Compound; Space group; Functional; Elastic Debye temperature [K]
YCuHf₂N₄; Cmcm; PET-OMAD-S (machine-learned potential); 522.2